* Ir self-diffusion along the coincidence interface of Ir(111) with Ti-terminated TiN(111), matched at 16:13 surface cells, rotated by 13.9°, TiN strained by 0.8% and 0.8%: PBEsol (remark: the same calculation in r2SCAN missed its lab check; an idealized interface) formation energy E_f of the Ir self-interstitial defect 4.68 eV